Computed values

Calculations on TaV₂ Laves phase in Fd-3m with optB88-vdW (remark: without LO-TO splitting) yield a maximum zone-center phonon frequency (no LO-TO splitting) of 360 cm⁻¹.

Calculations on trigonal ZrVMo in P3m1 (same cell size and shape as ZrNbMo) with PBEsol (remark: without LO-TO splitting) yield a maximum zone-center phonon frequency (no LO-TO splitting) of 202 cm⁻¹.

Calculations on In4GaAsSb4 in Imm2 with r2SCAN (remark: without LO-TO splitting) yield a maximum zone-center phonon frequency (no LO-TO splitting) of 209 cm⁻¹.

With SevenNet-0 (machine-learned potential), we obtain for monoclinic Na₂AcLaSe₄ in P2/m (remark: without LO-TO splitting) a maximum zone-center phonon frequency (no LO-TO splitting) of 152 cm⁻¹.